Calculated properties

At the PBE level, a two-dimensional (2D) nanosheet of Sn3S5Se shows a theoretical smallest direct gap of 1.162 eV.

At the WC level, GaAl3Sb2As2 (Pm) (-1% strain applied along the [010] axis) shows a theoretical smallest direct gap of 0.305 eV.